First-principles data

Compound & Space group & Case & Theory & Remark & Result \\
\hline
I6In2LaNa & #146 & ε_[0001] = -3%, uniaxial & HSE & - & avg. transverse strain ε$_T$ 0.906 % \\
cubic Sc$_2$Ti$_2$O$_7$ & Fd$\bar{3}$m, cubic & at 8 GPa & GGA-PBEsol & - & cell volume per atom 10.2 Å³ per atom \\
trigonal HfSnPtS$_6$ & P$\bar{3}$1m, trigonal & - & PET-MAD-S 1.6 (machine-learned potential) & doubtful: it includes the strain energy of another functional's geometry & ΔE vs. P312 order -10.06 meV atom⁻¹ \\
Ag3Cu3Al & R3m & - & N12 & doubtful: it includes the strain energy of another functional's geometry & E$_{form}$ 0.03 eV atom⁻¹ \\